DFT results

TiPdNiGa [F-43m, no. 216] by GGA-PBEsol -> K_0 180 GPa
ZrAgZn [P-62m, no. 189] by PET-MAD-S 1.6 (machine-learned potential) -> atomic volume 18.2 A^3/atom
YScPt2 [P4/mmm, no. 123] by AM05 -> DOS within ~0.2 eV of E_F 0.608 states/eV per atom, Fermi velocity averaged over the Fermi surface 6.258 10⁵ m/s
C18H4Cl4As4S4 [P-1, no. 2], +3% uniaxial strain along [001], other dimensions held by r2SCAN+D4 -> ΔE vs. the undeformed cell 2.355 meV/atom, uniaxial tensile stress (negative in compression) 1.478 GPa
Li14P2N6O3 [P-3], -1.2% biaxial strain in the (0001) plane by WC -> theoretical E_gap 3.89 eV
trivanadium silicide [I-42m, no. 121] by GGA-PBEsol -> DOS within ~0.4 eV of E_F 0.875 states/eV per atom
HgCd3SeTe3 [Cm, no. 8] by r²SCAN -> reciprocal of the direction-averaged inverse hole effective mass 0.155 mₑ
CaIrGaSn [Cmc2_1, no. 36], at 2 GPa by GGA-PBEsol -> atomic volume 19.7 A^3/atom